Simulation summary

GGA-PBEsol predicts that Ba2ZrTiO6 (space group P4/mmm) (-0.5% uniaxial strain along [001]) has a length of lattice vector a of 4.100 Å, a lattice constant c of 8.079 Å, a crystallographic density D$_{x}$ of 6.234 g cm⁻³, a mean nearest-neighbor separation of 2.166 Å, a shortest O nearest-neighbour distance of 1.925 Å and a distance from O to its farthest first-shell neighbor of 2.115 Å.